Within r2SCAN+rVV10, La2AlSe5 in C2/m is found to have an average volume per atom of 27.1 Å3/atom.
Within DFT-r2SCAN, chalcopyrite-type BeSiP2 is found to have an average volume per atom of 16.7 Å3/atom.
Within r2SCAN+rVV10, a (0001) slab of HgZn2In4Se9 in P3m1 is found to have a surface formation energy of 0.29 J/m2.
Zn2Al2PN5 in Pc was studied in r2SCAN+rVV10, where its energy above the convex hull of competing phases equals -26 meV atom⁻¹.
CoNi in R-3m (double counting: fixed, bands: pbesol, kelvin: 600) was studied in PBEsol+DMFT at 600 K with a fixed double counting, paramagnetic, where its band gap of the paramagnetic state from DMFT equals 0.0 eV, its DMFT mass renormalization equals 2.07, its DMFT Sommerfeld coefficient per mole of formula units equals 26.8 mJ/(mol K²), its largest persistent on-site moment along one axis in the paramagnetic DMFT solution equals 0.80 μB and its maximum instantaneous local moment along a single axis (DMFT) equals 1.63 μB.
Within DFT-HSE06, Y2ScZrO5N in R3m is found to have a calculated bandgap energy of 3.23 eV.
Within DFT-r2SCAN, Nb4VTe4 in Cm is found to have a net spin moment of 0.00 μB/atom.
Within r2SCAN+U, InZrRuO6 in P312 is found to have a calculated bandgap energy of 1.41 eV.